Calculated properties

FeGe2 (space group I4/mcm) by LAK => net magnetic moment μ 0.63 μB per atom
CoO6PbRu (space group P312), at 6 GPa by LDA+U => net magnetic moment μ 0.11 μB per atom
Al3CaFe2 (space group P4/mmm), +2.25% shear strain between [110] and [001] by r2SCAN+SOC => net magnetic moment μ 0.76 μB per atom
VRuIr2O8 (space group Immm) by DFT-LDA => net magnetic moment μ 0.05 μB per atom
Ni2Co3Pd (space group P-6m2), -1.5% biaxial strain in the (11-20) plane by HSE06 hybrid DFT (remark: doubtful: the run may have ended in a false, metastable or unconverged electronic or spin state) => net magnetic moment μ 1.36 μB per atom
BaFeO6SrTa (space group F-43m) by DFT (PBEsol) (remark: not the ground state) => net magnetic moment μ 0.49 μB per atom
GaMn (space group Pm-3m) by WC => net magnetic moment μ 0.90 μB per atom
BaSrCoNiO6 (space group F-43m) by PBEsol+SOC => net magnetic moment μ 0.35 μB per atom
AlCo4GeIn2 (space group Pmmm) by PBEsol+SOC => net magnetic moment μ 0.24 μB per atom
HfFe4Au (space group F-43m) by HISS => net magnetic moment μ 1.79 μB per atom
Bi2Fe2O7 (space group C2/m) by HSE06 hybrid DFT => net magnetic moment μ 0.84 μB per atom
B2Mn2Rh (space group Cmmm) by HSE06 hybrid DFT => net magnetic moment μ 1.57 μB per atom
Co3Ni (space group Pm-3m) by r2SCAN+SOC => net magnetic moment μ 1.56 μB per atom
Au2Ti (space group I4/mmm), +2.4% uniaxial strain along [100], other dimensions held by DFT (PBEsol) => net magnetic moment μ 0.09 μB per atom
Ge4Mn3Ti5 (space group C2/m) by DFT (PBEsol) => net magnetic moment μ 0.33 μB per atom
titanium (space group Pm-3n) by DFT (PBEsol) => net magnetic moment μ 0.36 μB per atom
BaCu3O4 (space group Cmmm), +2% biaxial strain in the (010) plane by r2SCAN meta-GGA => net magnetic moment μ 0.12 μB per atom
CdHg2MnS4 (space group Cm) by DFT (PBEsol) (remark: not the ground state) => net magnetic moment μ 0.62 μB per atom
CeScSi (space group I4/mmm) by r2SCAN meta-GGA (remark: doubtful: the cell isn't fully relaxed) => net magnetic moment μ 0.66 μB per atom
CdI2-type vanadium(IV) telluride by HSE06+D3(BJ) => net magnetic moment μ 0.49 μB per atom
AlCrS3 (space group Cmc21), on the lattice of CrAlSe3 by HLE17 => net magnetic moment μ 0.60 μB per atom
hcp Co (space group P63/mmc) by LDA (VWN) => net magnetic moment μ 1.54 μB per atom [lab value: saturation moment per atom 1.7 μB (bulk)]
TaRuFeZn (space group F-43m) by LAK => net magnetic moment μ 0.42 μB per atom
Li2MnSe4Sn (space group I-4), +1.5% biaxial strain in the (001) plane by TASK => net magnetic moment μ 0.00 μB per atom